DFT results

| Compound | Symmetry | Case | Functional | Remark | Surface energy σ [J/m2] |
|---|---|---|---|---|---|
| ordered CaCl1.5Br0.5(11-20) surface | P-6m2 | 7.1-Å-thick slab | PET-OMAD-S (machine-learned potential) | - | 0.1 |
| ordered Ge0.5Si0.5O2(010) surface | Cmmm | 12.3-Å-thick slab | PBE | doubtful: it includes the strain energy of another functional's geometry | 0.9 |
| Pb2TeS | R-3m | (11-20) surface, 6.7 Å film | PBE | - | 0.5 |
| chalcopyrite LiInTe2(110) surface | - | 4.6-Å-thick slab | PBEsol | doubtful: it includes the strain energy of another functional's geometry | 0.2 |